Calculated properties

aminated m-HfO2(001) with 3.8 bridging NH2/nm² and 3.8 bridging OH/nm², surface O atom (bonded to 2 Hf, and to B of the adsorbate; 0.3 Å below the adsorbate-free surface's top heavy atom) beside intact adsorbed BF3, θ = 0.95 nm⁻²
functional: HSE06 ΔSCF on r2SCAN+rVV10 geometries
remark: its lab check passed, but had no case like this; the surface is metastable, as it has a lower form
core-level O 1s binding energy (from the vacuum level of the adsorbate-free surface, calibrated to one measured line): 535.70 eV
core-level O 1s binding-energy shift (relative to the substrate's own line): 1.01 eV

OH-terminated m-ZrO2(-111) (4.5 bridging OH nm⁻²), O atom (bonded to C, and to Zr of the surface) of intact adsorbed tricarbonyl(1,3-cyclohexadiene)ruthenium, θ = 0.75 nm⁻²
functional: HSE06 ΔSCF on r2SCAN+rVV10 geometries
remark: its lab check passed, but had no case like this
core-level O 1s binding energy (from the vacuum level of the adsorbate-free surface, calibrated to one measured line): 538.72 eV
core-level O 1s binding-energy shift (relative to the substrate's own line): 4.09 eV

pristine surface of amorphous Al2O3, surface O atom (bonded to 2 Al, and to Si of the adsorbate; 0.1 Å above the adsorbate-free surface's top heavy atom) beside reacted SiH2Cl2 (split into ClH2Si (on O) and Cl (on Al)), θ = 0.90 nm⁻²
functional: HSE06 ΔSCF on r2SCAN+rVV10 geometries
remark: its lab check passed, but had no case like this; one small patch, and a learned potential made the glass; other products may be lower
core-level O 1s binding energy (from the vacuum level of the adsorbate-free surface, calibrated to one measured line): 538.12 eV
core-level O 1s binding-energy shift (relative to the substrate's own line): 1.29 eV

hydroxylated α-quartz SiO2(10-10) with 7.6 vicinal silanol groups per nm², surface O atom (bonded to H and Si, and to In of the adsorbate; donating an H bond to O; level with the adsorbate-free surface's top heavy atom) beside intact adsorbed InMe3, θ = 0.76 nm⁻²
functional: HSE06 ΔSCF on r2SCAN+rVV10 geometries
remark: its lab check passed, but had no case like this
core-level O 1s binding energy (from the vacuum level of the adsorbate-free surface, calibrated to one measured line): 538.34 eV
core-level O 1s binding-energy shift (relative to the substrate's own line): 0.25 eV